Formula & Space group & Case & Functional & Result \\
\hline
tantalum molybdenum chromium nitride TaMo$_2$CrN$_2$ & P4mm & lead substitutional on tantalum, 1 in 4 & DFT (PBEsol) & lattice constant a 3.082 Å; lattice constant c 7.525 Å; mean distance from the doped site to its 5 nearest neighbours 2.379 Å; change in volume per atom 3.072 % \\
ZrBr$_2$I$_2$ & P-1 & - & r²SCAN+D3(BJ) & lattice constant a 7.025 Å; lattice constant b 7.121 Å; lattice constant c 7.936 Å \\
hafnium titanium tin sulfide Hf$_2$TiSnS$_8$ & P3m1 & - & r²SCAN+D3(BJ) & lattice constant a 3.589 Å; lattice constant c 23.38 Å \\
cadmium mercury zinc selenide Cd$_3$Hg$_2$ZnSe$_6$ & Pm & iodine substitutional on selenium (site 5 of 6), 1 in 12 & r2SCAN meta-GGA & lattice constant a 7.501 Å; lattice constant b 4.317 Å; lattice constant c 10.74 Å; mean distance from the doped site to its 4 nearest neighbours 3.055 Å; change in volume per atom 3.704 % \\